With r²SCAN+U, we obtain for V5Na3O12 [P-1, no. 2] (element: Na) a theoretical band gap after complete Na removal of 0.58 eV.